Simulation summary

Q: What does OFR2 give for Ta4MoCr (P4/mmm, #123)?
A: The N(E) within ~0.4 eV of EF is 1.043 states/eV per atom.

Q: What does r²SCAN+SOC give for the point defect Sn_Pt in MoPt2-type WPt2 (sublattice concentration 1/18)?
A: The N(E) within ~0.4 eV of EF is 0.524 states/eV per atom.

Q: What does LDA give for the point defect Sb_Y× (next to 3 As and 3 Te) in Y8SbAs3Te4 (R-3m, #166) (periodic cell with 32 atoms)?
A: The N(E) within ~0.4 eV of EF is 0.371 states/eV per atom.

Q: What does PBEsol give for the point defect Mo_W (next to 4 Ge and 6 Si) in ordered WGe0.8Si1.2 (I4mm, #107) (doped with 20% molybdenum)?
A: The N(E) within ~0.4 eV of EF is 0.185 states/eV per atom.

Q: What does HSE12 give for Y5Ir3 (Cc, #9)?
A: The N(E) within ~0.4 eV of EF is 0.503 states/eV per atom.

Q: What does SCAN+rVV10 give for the point defect Pd_Pt (next to 10 Pt and 2 Ru) in RuPt8 (I4/mmm, #139) (sublattice concentration 1/24)?
A: The N(E) within ~0.4 eV of EF is 1.436 states/eV per atom.

Task: estimate the r²SCAN+SOC result for Re4CrSi3 (I4/mcm, #140).
Answer: N(E) within ~0.4 eV of EF 0.742 states/eV per atom

Q: What does r²SCAN give for Ru2Ni6SiGe3 (Pm)?
A: The N(E) within ~0.4 eV of EF is 0.621 states/eV per atom and the energy relative to the composition-weighted average of RuNi3Ge2 and RuNi3Si2 in their Pmc21 forms is -5.690 meV per atom.

Task: estimate the HSE06 result for Y3NpH8 (Pm-3m) (remark: not the ground state; doubtful: the cells may be in different spin or electronic states, so their differences needn't come from the stated change).
Answer: N(E) within ~0.4 eV of EF 0.242 states/eV per atom, degree of spin polarisation around EF 21.90 %, maximum site-projected spin moment 2.876 μB and energy relative to the composition-weighted average of NpH2 and YH2 in their Fm-3m forms -5.247 meV per atom

Task: estimate the r²SCAN+rVV10 result for the point defect C_i× in Co3Ni4Al7 (Pm, #6) (periodic cell with 28 atoms).
Answer: N(E) within ~0.4 eV of EF 0.457 states/eV per atom

Q: What does HSE06 give for the point defect Hf_Mg× in MgHfPd2 (P6_3/mmc, #194) (periodic cell with 32 atoms)?
A: The N(E) within ~0.4 eV of EF is 0.504 states/eV per atom.

Task: estimate the TM result for the point defect Cd_Mg in MgLaPt (P4/nmm, #129) (sublattice concentration 1/8).
Answer: N(E) within ~0.4 eV of EF 0.675 states/eV per atom

Task: estimate the r²SCAN+D3(BJ)-ATM result for SrAu2Ga2 (Cmme, #67).
Answer: N(E) within ~0.4 eV of EF 0.409 states/eV per atom

Q: What does PBEsol+SOC give for the point defect Co_V in rutile vanadium dioxide (doped with 25% cobalt)?
A: The N(E) within ~0.4 eV of EF is 0.519 states/eV per atom, the total spin moment ms of the cell is 0.962 μB, the maximum site-projected spin moment is 0.420 μB and the largest orbital moment magnitude on any atom is 0.009 μB.

Task: estimate the r²SCAN result for the point defect V_C× (site 5 of 5) in Ti2Zr2MoC5 (R3m, #160) (periodic cell with 40 atoms) (remark: doubtful: the average over energy may be far from the value at the Fermi level itself, and can even change the other way).
Answer: N(E) within ~0.4 eV of EF 0.236 states/eV per atom

Task: estimate the r²SCAN result for Nb substituting for Ti in epsilon-Ti2N (P42/mnm) (1 in 16).
Answer: N(E) within ~0.4 eV of EF 0.463 states/eV per atom

Task: estimate the HSE06 result for the point defect V_Zn× (site 3 of 3) in La2CuZn4Al3 (P-4m2, #115) (periodic cell with 30 atoms).
Answer: N(E) within ~0.4 eV of EF 0.415 states/eV per atom

Q: What does HSE06 give for the point defect V_Al× in ScAuAl (P-62c, #190) (periodic cell with 36 atoms)?
A: The N(E) within ~0.4 eV of EF is 0.335 states/eV per atom.

Task: estimate the r²SCAN+SOC result for the point defect V_W× in ordered TaW0.5Mo0.5 (Fm-3m, #225) (periodic cell with 32 atoms).
Answer: N(E) within ~0.4 eV of EF 0.754 states/eV per atom

Q: What does r²SCAN give for the point defect O_i× in Hf6GeAs2 (P31m, #157) (periodic cell with 27 atoms)?
A: The N(E) within ~0.4 eV of EF is 0.406 states/eV per atom.

Task: estimate the PBEsol result for Zn substituting for Ni in GdNi2O4 (I41/a) (1 in 8).
Answer: N(E) within ~0.4 eV of EF 0.638 states/eV per atom, degree of spin polarisation around EF -44.25 %, total spin moment ms of the cell 31.99 μB and maximum site-projected spin moment 6.864 μB

Q: What does optB88-vdW give for the point defect Ti_Sc (next to 3 As, 3 Ga and 2 Sc) in Sc10Ga3As3 (P-62m, #189) (doped with 10% titanium) (remark: doubtful: the average over energy may be far from the value at the Fermi level itself, and can even change the other way)?
A: The N(E) within ~0.4 eV of EF is 0.842 states/eV per atom.

Q: What does HSE06 give for orthorhombic PtSi (Pnma)?
A: The N(E) within ~0.4 eV of EF is 0.185 states/eV per atom.

Task: estimate the optB88-vdW result for Zr4PtAg (P4/mmm, #123).
Answer: N(E) within ~0.4 eV of EF 0.668 states/eV per atom